Task: estimate the G0W0@ωB97X-D3(BJ)//ωB97X-D3(BJ) result for gaseous Te(SiMe3) (name: (trimethylsilyl)tellurium) (remark: not checked against measurements).
Answer: IE of occupied level 7, numbered from the top with degenerate levels merged 13.8 eV, IE of occupied level 8, numbered from the top with degenerate levels merged 14.1 eV, IE of occupied level 9, numbered from the top with degenerate levels merged 14.6 eV, IE of occupied level 10, numbered from the top with degenerate levels merged 15.5 eV, IE of occupied level 11, numbered from the top with degenerate levels merged 18.3 eV and IE of occupied level 12, numbered from the top with degenerate levels merged 19.2 eV

Task: estimate the RPBE//rev-vdW-DF2 result for the reaction HCl* → Cl* + H* on Si-terminated NbSi2(10-12) precovered with 3.9 SiCl per nm² (1.53 nm² cell) (remark: the clean surface's value is doubtful).
Answer: transition-state energy relative to that on the clean surface, both referenced to the gas phase 0.38 eV

Task: estimate the r²SCAN+rVV10 result for the band of the skeletal bend at Ru bonded to six C and O (mixed with the skeletal bend at C bonded to O and Ru; skeletal bend at CH bonded to two C and Ru; one mode per cell) at the reacting site after the step Ru(chd)(CO)3 → Ru(chd)(CO)2* + CO (chd = 1,3-cyclohexadiene) on α-cristobalite SiO2(101) with a single-silanol density of 4.9 nm⁻² (cell area 1.6 nm²) (remark: not checked against measurements; the product may have lower forms).
Answer: infrared intensity per cell for polarization perpendicular to the surface 9.2 km/mol

Task: estimate the r2SCAN result for an As dangling bond backed by two Ga and one As, near the Al2O3/As-terminated GaAs(001) interface (1.6 Å into the GaAs from interface 2, the lower As-terminated (001) face of GaAs against Al2O3, total charge 0, reaction: As-H + H′2 → As-H′ + HH′) (remark: one path at one site in one model; an end point may not be fully relaxed; more than one step, with one saddle converged; not checked against measurements).
Answer: transition-state energy relative to the isolated neutral passivated site and gas-phase H2 0.91 eV

Q: What does r²SCAN on HSE06 geometries give for Ge on Al's site next to Zr on Al's site in α-Al2O3 (R-3c) (charge -1, spin 1/2, about C3 symmetry, nucleus: O with 3 Al at 1.82 to 1.92 Å and 1 Ge at 2.00 Å, 2.0 Å from the atom with the most spin, mean of 3 alike) (remark: in a test radical the isotropic part was over 25% off the all-electron value)?
A: The isotropic hyperfine interaction with the oxygen-17 nucleus is -55.0 MHz and the uniaxial hyperfine constant b of the oxygen-17 nucleus (A∥ = a + 2b) is -11.1 MHz.

Q: What does rev-vdW-DF2//r²SCAN+rVV10 give for the reaction H2S(g) → SH* + H* (dissociative adsorption; SH goes to the Ga atom and H to the As atom) at two bonded surface atoms (bare Ga and bare As) on adsorbate-free GaAs(111)A in its (2×2) phase (1.66 nm² surface cell) (remark: not checked against measurements)?
A: The energy of adsorption before reaction, with negative values for bound states is -0.36 eV and the reaction energy relative to the separated reactants is -0.45 eV.

Q: What does HISS give for Ga-site Pb (Pb_Ga) in beta-gallium(III) oxide (C2/m, monoclinic) (Ga site, CN = 6 (O), d_avg = 2.00 Å, M = 1 μB (q = 0), 0 μB (q = -1)) (remark: one charge is never the lowest (negative U); such values missed their lab check)?
A: The Eem for electron capture at q = 0 (vertical, if radiative) is 0.22 eV and the vertical excitation energy from the defect level to the CBM, initial charge state -1 is 2.67 eV.

Task: estimate the r2SCAN result for boron arsenide (F-43m, cubic) (relaxed [100] tensile loading at a fixed hydrostatic pressure of −2 GPa, stress and strain measured from equilibrium at that pressure).
Answer: ε_trans along [010] at ε_axial = +15% -1.2 %, ε_trans along [010] at ε_axial = +17.5% -1.2 %, ε_trans along [010] at ε_axial = +20% -1.0 %, ε_trans along [010] at ε_axial = +22.5% -0.8 %, ε_trans along [010] at ε_axial = +25% -0.6 % and ε_trans along [010] at ε_axial = +27.5% -0.5 %